DFT results

crystal & case & functional & Bader charge on O in the ground state [e] & q_Bader(O) with the core hole (hole charge included) [e] \\
\hline
hydroxylated monoclinic HfO2(-111), with 2.3 terminal OH and 2.3 bridging OH per nm² & surface O atom (bonded to H and Hf, and to In of the adsorbate; 0.1 Å above the adsorbate-free surface's top heavy atom) beside intact adsorbed InCl3, coverage 0.76 per nm² & r²SCAN on r²SCAN+rVV10 geometries & -1.28 & -0.81 \\